DFT results

α-cristobalite SiO2(101) with 4.9 single silanols per nm², band of the O-H stretch of weakly hydrogen-bonded OH bonded to Si (the lower in wavenumber of 2 such; one mode per cell) at the reacting site after the step Hf-O-H* + HfCl4 → Hf-O-HfCl3* + HCl (earlier: HfCl4 binds at O-H and loses Cl as HCl, then H2O replaces the grafted group's Cl with OH, releasing HCl (three times)), 1.6 nm² cell by DFT-PBEsol (remark: not checked against measurements; the product may have lower forms) => out-of-plane IR intensity per cell 310 km/mol
otherwise H-passivated (110) surface of Si, band of the rock of SiH2 bonded to Cl and Ge (one mode per cell) at the reacting site after the step SiH2Cl2(g) → SiH2Cl* + Cl* (at two bonded surface atoms (bare Ge and bare Ge)), 1.3 nm² supercell by DFT-PBEsol (remark: not checked against measurements; the product may have lower forms; rough, from few k-points) => total in-plane IR intensity per cell (both components added) 0.4 km/mol
NH₂/NH-terminated β-Si₃N₄(0001) (6.0 NH₂ nm⁻², 6.0 NH nm⁻²), band of the antisymmetric deformation of CH3 bonded to N (mixed with the umbrella of CH3 bonded to N; 8 modes per cell) at the reacting site after the step N-H* + SiMe2(NMe2)2 → N-SiMe(NMe2)2* + CH4, 1.5 nm² supercell by DFT-PBEsol (remark: not checked against measurements; the product may have lower forms) => out-of-plane IR intensity per cell 41 km/mol